Calculated properties

Q: What does strained cells' stresses (r2SCAN) give for Ag₂ZnGeS₄ in Pc (temperature: 600, bands: hse06, carriers: electrons, doping: 19)?
A: The longitudinal modulus used as AMSET input is 91 GPa.

Task: estimate the r²SCAN result for MgScAlO4 in P2/m.
Answer: magnetic moment per atom 0.00 Bohr magnetons per atom

Task: estimate the r2SCAN+rVV10 result for CrAsS₃ in P1̄ (remark: the magnetic order is undecided).
Answer: magnetic moment per atom 0.60 Bohr magnetons per atom

Task: estimate the r²SCAN result for Ba3HfTa4O15 in Pc.
Answer: magnetic moment per atom 0.00 Bohr magnetons per atom